Computed values

Compound & Symmetry & Case & Theory & Remark & Result & experiment \\
\hline
rhombohedral BaI6K2Sn & No. 146 & - & HSE06 & without LO-TO splitting & ω$_{max}$(Γ) 105 cm⁻¹ & - \\
Ru2Ni3 & C2/m & - & PBEsol+SOC & - & net spin moment 0.20 Bohr magnetons per atom & - \\
ZnSiN$_2$ & R3m & -0.5% biaxial strain parallel to (10-10) & ωB97X & - & computed lowest direct bandgap 7.310 eV & - \\
monoclinic Ga$_2$S$_3$ & Cc & under uniaxial strain of -1% in the [010] direction & HSE06 & - & computed band gap 2.92 eV & unstrained Ga2S3 (Cc): band gap 2.8 eV \\
CaNi3B & P4mm & on the lattice of CaPt3B & SevenNet-l3i5 (machine-learned potential) & doubtful: a control may not isolate what it is meant to, or may not be quite as described; without LO-TO splitting & ω$_{max}$(Γ) 491 cm⁻¹ & - \\
PtNbTa$_2$ & P4/mmm & - & r2SCAN-L & - & E$_{form}$ -0.31 eV/atom & - \\
CoSrSi & P4/nmm & - & PBEsol & - & wavenumber of the lowest-lying optical phonon at the Brillouin zone centre (negative if imaginary) 95.33 cm⁻¹; e-ph resistivity at 300 K (I ∥ ab) 21.64 μΩ·cm; c-axis resistivity due to electron-phonon scattering at 300 K 15.47 μΩ·cm; λ 0.192; mean free path of electrons at 300 K 10.94 nm & - \\
Ca$_2$SbBr & P4/mmm & - & SOGGA & - & E$_{form}$ -1.39 eV/atom & - \\
AlIn$_5$N$_6$ & Pmm2 & - & PBEsol & - & wavenumber of the lowest-lying optical phonon at the Brillouin zone centre (negative if imaginary) 65.93 cm⁻¹ & - \\
SrTa2Pt2 & I4/mmm & - & PBEsol & - & K$_0$ 126 GPa & - \\
Na2CdSnCl6 & R3 & - & LDA & - & computed band gap 2.60 eV & - \\
GaPbTlCl$_6$ & P3 & - & PET-MAD-S 1.6 (machine-learned potential) & without LO-TO splitting & ω$_{max}$(Γ) 295 cm⁻¹ & - \\
Ga$_3$In$_4$P$_3$As$_4$ & R3m & under uniaxial strain of -1.5% in the [0001] direction & PET-OMat-S (machine-learned potential) & - & average volume per atom 25.6 A^3/atom & - \\
Fr2K2OCl2 & I4/mmm & - & LDA & - & effective mass of electrons 0.32 m₀ & - \\
Ca3SiO5 & P-43m & - & LDA & doubtful & hole conductivity effective mass (directional harmonic mean) 2.163 m₀ & - \\
Cd2Mg2STe3 & P3m1 & - & PBEsol & - & effective mass of electrons 0.14 m₀ & - \\